Computed values

formula; case; theory; remark; equilibrium charge state for any Fermi level position in the Ge gap [e]
germanium dangling bond with three germanium neighbors after chlorine addition, close to the interface of HfO2 with Ge(001); 0.6 Å into the Ge from interface 2, the lower (001) face of Ge against HfO2; r2SCAN; "one site in one model; shallow levels aren't counted; a lower structure may be missing; the passivant also bonds to other atoms; includes a wider rearrangement of the stack"; 0.00
a Ge dangling bond (backed by three Ge) with added H near the interface of GeO2 on Ge(001) (model 2); 0.0 Å into the Ge from interface 2; HSE06; "one site in one model; shallow levels aren't counted; a lower structure may be missing"; 0.00
near-interface trivalent germanium (two Ge back bonds, one O back bond), SiO2 on Ge(001); 0.6 Å into the Ge from interface 1; r2SCAN; "one site in one model; shallow levels aren't counted"; -1